compound, symmetry, method, formation energy per atom [eV per atom]
Co₅NbMg₂B₂, "P4/mbm, No. 127", r2SCAN meta-GGA, -0.11
PuNaK₂F₈, "I4/mmm, No. 139", r²SCAN+U, -3.27
Ba₄Te₂SeS, "P2/m, No. 10", r²SCAN+rVV10, -2.24
TaPtAl, F-43m, r2SCAN meta-GGA, -0.78